Computed values

With PBEsol, we obtain for a (10-10) slab of 2H-ZnSe (13.8 Å thick film) a surface energy of 0.37 J m⁻². As measured, ZnSe (F-43m) has a surface energy of 0.6 J/m² ((110) face, fracture energy, fracture experiments).

Calculations on a (0001) slab of 4H-Cu (6.2 Å thick film) with CHGNet 0.3.0 (machine-learned potential) yield a surface energy of 0.87 J m⁻². As measured, Cu (fcc, Fm-3m) has a mean surface energy of 1.7 J/m².

With WC, we obtain for the (100) surface of Zr2Au (I4/mmm) (5.0 Å film) (remark: doubtful: it includes the strain energy of another functional's geometry) a surface energy of 1.91 J m⁻².

With PBE, we obtain for a (001) slab of B20 CoGe (9.3 Å thick film) (remark: doubtful) a surface energy of 1.26 J m⁻².

Calculations on a (110) slab of SnPbTe2 (P4/mmm) (9.7 Å thick film) with PBE (remark: doubtful) yield a surface energy of 0.12 J m⁻².

Calculations on a (111) slab of PdAg3 (Pm-3m) (4.7 Å thick film) with RPBE (remark: doubtful: it includes the strain energy of another functional's geometry) yield a surface energy of 0.83 J m⁻².

With PBEsol+D3, we obtain for a (010) slab of ordered Sb2Se1.5Te1.5 (C2/m) (6.2 Å thick film) (remark: doubtful: it includes the strain energy of another functional's geometry) a surface energy of 0.66 J m⁻².

Calculations on the (100) surface of MnP-type NiSi (Pnma) (7.7 Å film) with RPBE yield a surface energy of 2.03 J m⁻².